| Crystal | Space group | System | Method | Remark | Result |
|---|---|---|---|---|---|
| the reaction AlH3(N(CH3)3)* → AlH3* + N(CH3)3* on Al/Ni-terminated NiAl(110) precovered with 1.2 acac per nm² | - | 1.64 nm² cell, acac: acetylacetonate | RPBE//rev-vdW-DF2 | only an estimate, as no saddle converged | reaction barrier measured from the adsorbed reactant 0.49 eV; apparent activation energy relative to the gas-phase reactant -0.42 eV |
| non-crystalline Ga-Zn oxide of metal composition Ga:Zn = 1:1 | - | O atom (neighbours Ga at 1.83 Å (which has 3 O), Ga at 1.90 Å (4 O), Zn at 2.14 Å (5 O); 2.95 Å from the defect) at an O vacancy (charge +1; the missing O was bonded to 2 Ga and 1 Zn; nearest metals Ga at 1.9 Å, Zn at 1.9 Å, Ga at 2.5 Å, Zn at 3.0 Å and Ga at 3.4 Å) | LAK on r2SCAN geometries | not checked against measurements; a learned potential made the glass; this form is never the stable one in HSE06 | ¹⁷O a_iso -39.4 MHz; oxygen-17 principal hyperfine parameter A of smallest magnitude -25.0 MHz; ¹⁷O hyperfine coupling A_yy (intermediate-magnitude principal value) -25.7 MHz; ¹⁷O hyperfine tensor eigenvalue of greatest magnitude -67.7 MHz |
| bare TiN(100) | - | reaction [C6H6N]* + RuCp2 → C5H5* + [C6H6N]Ru(C5H5) (RuCp2 = bis(cyclopentadienyl)ruthenium) at a full inhibitor layer of aniline (bound by aniline → C6H6N* + ½ H2; 4.5 per nm²), 1.78 nm² cell, gas at 10 Pa | transition-state theory on r2SCAN+rVV10 | not checked against measurements; from a constrained structure, not a true saddle; its electronic state is in doubt; with estimated vibrations | log10(A / s⁻¹) for the reaction from the adsorbed state at 250 °C 12.8; log10 of the rate constant from the adsorbed state in s⁻¹ at 250 °C -32.8 |
| cubic Y2O3 | Ia-3 | substitutional F on the O site | hybrid DFT (HSE06) | a lower state may be missing; this method missed its lab check on levels | PL band width W(300 K) for hole capture by the 0 state 0.68 eV |
| isolated Pt adatom on free-standing 1H-phase monolayer MoS2 with one S vacancy in the top surface, strained biaxially by +6% (tensile) | - | - | HSE06+rVV10 on r2SCAN+rVV10 geometries | the same calculation in r2SCAN+rVV10 missed its lab check | binding energy at the most stable site, relative to the free atom (positive = bound) 5.64 eV; saddle-point energy for permeation relative to the free atom -4.60 eV |
| amorphous HfO2 sandwiched between TaN(001) electrodes | - | Ta atom (bonded to 5 N at 2.13 to 2.26 Å; in the electrode's outer plane) in a stack | DFT (r2SCAN) | one small model of the interface | Ta Bader charge (ground state) 1.67 e |
| gas-phase reaction MoHI2 → MoI + HI | - | - | CCSD(T)//PBE0-D3(BJ) | not checked against measurements | reaction enthalpy change, ΔH_rxn (298 K) 192.5 kJ mol⁻¹ |
| surface-bound (CH3)3CN on aluminum-terminated Al3Ta(110) | - | - | r2SCAN+rVV10//rev-vdW-DF2 | the same calculation in rev-vdW-DF2 missed its lab check | formation energy (gas-phase references: CH4, NH3, H2) 1.92 eV |
| oxygen vacancy near the a-HfO2/a-In3GaZn2O8 interface | - | d = 3.4 Å from interface 1 into a-HfO2, local coordination 3 × Hf | hybrid DFT (HSE06) | one site in one model; the defect moves or rebonds away from this site | net spin moment, q = +2 0.00 μ_B; R_min(Hf-Hf) across the vacancy (charge +2) 3.25 Å |
| elementary step Rh(acac)2* + O* → Rh(CH3C(O)CHC(CH2)O)(acac)* + OH* over Rh(211) | - | acac: acetylacetonate | harmonic transition-state theory on r2SCAN+rVV10//rev-vdW-DF2 | the same calculation in rev-vdW-DF2 missed its lab check on barriers; the barrier may be too low, as DFT didn't follow the whole path; the slab's lower magnetic state isn't used | log10 k_fwd (s⁻¹ per site, unit coverages) at 200 °C 1.2; log10 k_fwd (s⁻¹ per site, unit coverages) at 300 °C 3.1; log10 k_fwd (s⁻¹ per site, unit coverages) at 400 °C 4.4; log10 of the backward rate constant in site⁻¹ s⁻¹ at 300 °C and unit coverages -2.1 |
| hexagonal SiC | P6_3mc | B substituting for Si at the C-core basal-plane 30° Shockley partial, 4H polytype, Burgers vector 1/3⟨1-100⟩, line along ⟨11-20⟩, glide plane (0001), core structure: glide set, with its core atoms paired along the line, one defect per 12.3 Å of line | HSE06 on r2SCAN geometries | the same calculation in r2SCAN missed its lab check in Si | defect–dislocation interaction energy at defect charge q = -1, with attraction counted as positive 0.26 eV; defect–dislocation interaction energy at defect charge q = 0, with attraction counted as positive 0.87 eV |
| amorphous Si3N4 with 4.3 NH2 and 4.3 NH per nm² | - | surface N atom (bonded to H and Si, and to C of the adsorbate; donating an H bond to N; 0.6 Å below the adsorbate-free surface's top heavy atom) beside reacted hexafluorobutadiene (split into C4F5 (on N) and F (on Si)), coverage 0.86 per nm² | HSE06 ΔSCF on r2SCAN+rVV10 geometries | its lab check passed, but had no case like this; one small patch, and a learned potential made the glass; the surface is metastable, as it has a lower form; other products may be lower | N 1s BE (vs. E_vac of the adsorbate-free surface, one-point calibration to experiment) 402.69 eV; N 1s core-level shift with respect to the substrate line 1.61 eV |
| wurtzite GaN alloyed with Lu at 25% of the cation sites | - | cell and ions relaxed to zero stress, single Ga36Lu12N48 SQS cell | r2SCAN+rVV10 | this method missed its lab check | high-frequency dielectric constant perpendicular to the c axis 5.74; electronic dielectric constant along [0001] 5.87 |
| gaseous CoO(OH) | - | name: hydroxooxocobalt | r2SCAN-D4//ωB97X-D3(BJ) | not checked against measurements; the double hybrid and the other functionals disagree | ionisation energy (vertical) 10.32 eV |
| N vacancy near the interface of a Si3N4 layer on the polar faces of GaN | - | 1.4 Å into amorphous Si3N4 from interface 2 (N face, (000-1), of GaN), site bonded to 3 Si | TASK | one site in one model; not converged with the cell's size; the same calculation in HSE06 missed its lab check | defect transition level (+1/-1) above E_V of GaN 2.34 eV |
| one Pt adatom on unsupported graphene with one missing C atom, under 2% biaxial tension | - | at its landing site | r2SCAN+rVV10 | this method missed its lab check | normal distance to the central plane of the 2D layer 1.13 Å |